Calculated properties

BaAgP [No. 194]
functional: r²SCAN+rVV10
magnetic moment: 0.00 μB/atom

Fe4Ni [R-3m]
functional: r²SCAN+rVV10
formation energy: -0.04 eV/atom

LiInSnO4 [P4122], (110) surface, against: water
functional: r²SCAN+rVV10
semilocal ionisation energy: 6.44 eV
semilocal electron affinity: 4.22 eV

Sr2AgAuO4 [No. 12]
functional: DFT-HSE06
calculated band gap: 2.77 eV

BiInTe [No. 62]
functional: r²SCAN+rVV10
density: 7.14 g/cm³
energy above competing phases: 25 meV/atom
cohesive energy: 2.85 eV/atom

(0 0 1) Pb3Bi(PO4)3 surface [No. 9]
functional: DFT-r2SCAN
surface energy: 0.64 J/m2

CuGa2AsTe2 [No. 119]
functional: DFT-r2SCAN
electronic permittivity by r2SCAN: 12.67

K2MgZnF6 [Fm-3m]
functional: r²SCAN+rVV10
magnetic moment: 0.00 μB/atom

Sr8PbCu7F32 [Immm]
functional: r²SCAN+U
formation energy: -3.10 eV/atom

(1 1 2) Zr5N2 surface [No. 15]
functional: DFT-r2SCAN
adsorption energy of whole H2O in r2SCAN: -1.10 eV

LaCu4Al6 [No. 55]
functional: DFT-r2SCAN
calculated band gap: 0.00 eV

BeZnSi2P4 [No. 5]
functional: DFT-r2SCAN
volume: 17.8 Å³/atom

SbF5 [C2/c]
functional: rev-vdW-DF2
density: 4.06 g/cm³

Hf2NbGe2 [P4/mbm]
functional: r²SCAN+rVV10
bulk modulus: 162 GPa

(1 1 -1) HfZr2SnO8 surface [No. 3]
functional: DFT-r2SCAN
remark: with the H2O split
adsorption energy of H2O on a metal or metalloid ion: -2.01 eV
adsorption energy of H2O on a metal or metalloid ion less that of NH3: -0.07 eV

Mg6Ge2Si [No. 71]
functional: DFT-HSE06
calculated least direct gap: 0.79 eV
density: 2.74 g/cm³
energy above competing phases: -1 meV/atom

Rb2ZnGeTe4 [No. 121]
functional: HSE06+D3
formation energy: -0.71 eV/atom

Er3Ni7Be2 [R-3m]
functional: DFT-r2SCAN
bulk modulus: 143 GPa

Ba2Ag5Al5 [No. 38]
functional: DFT-r2SCAN
calculated band gap: 0.00 eV

rock-salt PbSe [Fm-3m], (110) surface
functional: RPBE
remark: on (110), C next to Se, O to Pb
barrier to splitting gaseous CO2 in RPBE: 2.327 eV
energy of CO2's fragments side by side in RPBE: 1.88 eV
transition-state energy for splitting CO2 in RPBE: 2.33 eV

M'-type yttrium orthotantalate
functional: r²SCAN+rVV10
density: 7.59 g/cm³
energy above competing phases: -70 meV/atom
cohesive energy: 7.60 eV/atom
observed: YTaO4 (M' monoclinic, P2/c): density = 7.55 g/cm³ (lightly doped phosphor)

ordered Ba0.5Sr0.5Zr0.0625Ti0.9375O3 [No. 107]
functional: r²SCANh
calculated band gap: 3.14 eV

Zr7N8 [No. 2]
functional: DFT-PBEsol
magnetic moment: 0.00 μB/atom

ZrSnO4 [No. 65]
functional: DFT-r2SCAN
electronic permittivity: 4.32
lowest optical vibration at Γ: 125 cm⁻¹
highest vibration at Γ, with the longitudinal shift: 764 cm⁻¹